[DFT-PBEsol] trigonal Cr1 F1 Li2 O2 (P-3m1), neutral fluorine monovacancy, relative to the pure elements, supercell of 24 atoms (remark: not the ground state): formation energy = 6.59 eV
[WC] ilmenite-type magnesium metagermanate, nickel atom occupying a magnesium lattice site, sublattice concentration 1/8: net spin moment of the cell = 2 μB, largest spin moment on one atom = 1.580 μB
[rVV10] Hf3TiS4Se4 (Pm): lowest optical phonon at the zone centre (negative if imaginary) = -81.61 cm⁻¹
[MS0] monoclinic Pd1 Se6 Ta2 (C2/m), phosphorus atom occupying a selenium lattice site (site 2 of 3), sublattice concentration 1/18 (remark: doubtful: it includes the strain energy of another functional's geometry): substitution energy = 1.48 eV
[DFT-HSE06] In2PAs (Cm), (010) surface, 4.2 Å film: calculated smallest direct gap = 2.384 eV
[PET-MAD-S 1.6 (machine-learned potential)] rhombohedral Ca2 Ga1 Pd3 (R-3m): formation energy = -0.82 eV per atom
[DFT-r2SCAN] hexagonal Ca6 Pd1 Sb2 (P-62m): density of states within about 0.4 eV of the Fermi level = 0.551 states/eV per atom
[PET-OMat-S (machine-learned potential)] monoclinic Cl6 Cu1 Ir1 (C2/m), neutral iridium monovacancy, relative to the pure elements, supercell of 32 atoms (remark: doubtful: it includes the strain energy of another functional's geometry): formation energy = 3.88 eV